Calculations on an I atom (bonded to Hf; one of 4 alike) of intact adsorbed HfI4 on amorphous SiO2 bearing 2.1 trimethylsiloxy (OSiMe3) groups and 2.1 OH per nm² (coverage 0.69 per nm²) with HSE06 ΔSCF on r2SCAN+rVV10 geometries (remark: its lab check passed, but had no case like this; one small patch, and a learned potential made the glass; the surface is metastable, as it has a lower form) yield an I 3d5/2 core-level binding energy (CLBE, from the surface's pre-adsorption vacuum level, aligned to one measured peak) of 623.83 eV.